Q: What does r2SCAN give for SrPd6Al12 (R-3m)?
A: The abs. cross section per particle volume (small sphere in water, 400–700 nm) is 12 μm²/μm³ and the abs. cross section per particle volume (small sphere in water, 700–1350 nm) is 3.7 μm²/μm³.

Q: What does r2SCAN+rVV10 shifted to the HSE06 gap give for C6H2NF5 (Cc)?
A: The refractive index in the long-wavelength limit is 1.69, the optical dielectric constant is 2.87, the refractive index at a wavelength of 589 nm is 1.73, the birefringence in the long-wavelength limit is 0.421, the optical birefringence at 589 nm is 0.469 and the Abbe number (νd) is 25.

Q: What does r2SCAN give for Mg15Ag (P-6m2)?
A: The average Bader volume of Mg is 13.8 Å³ and the average Bader volume of Ag is 47.7 Å³.

Task: estimate the r2SCAN+rVV10 result for CdC2O2N2H6I2 (P-1).
Answer: average Bader volume of Cd 17.2 Å³, average Bader volume of C 7.0 Å³, average Bader volume of O 17.0 Å³, average Bader volume of N 17.6 Å³, average Bader volume of H 4.4 Å³ and average Bader volume of I 49.0 Å³

Q: What does r2SCAN give for TaMnGa (Imma)?
A: The magnitude of the Mn quadrupole coupling constant is 15.4 MHz, the max. NQR freq. (Mn) is 4.54 MHz, the principal EFG component Vzz at the Ga site is 5.02 ×10²¹ V/m², the asymmetry parameter η of the Ga EFG tensor is 0.79, the magnitude of the Ga quadrupole coupling constant is 20.8 MHz and the max. NQR freq. (Ga) is 11.4 MHz.

Task: estimate the r2SCAN+rVV10 result for PtC10N2H8Cl2F2 (P-1, triclinic).
Answer: effective mass of holes in a direction inclined at 19° to [110] 35 mₑ and effective mass of holes in a direction inclined at 18° to [1−1−1] 47 mₑ

Task: estimate the r2SCAN + spin-orbit coupling result for C7H9NO2S (P1, triclinic).
Answer: energy separation of the spin-split valence bands 0.00 meV and SOC-induced conduction-band spin splitting 0.00 meV

Q: What does HSE06 give for SnFeMo (F-43m, cubic)?
A: The calculated VBM–CBM gap is 0.57 eV.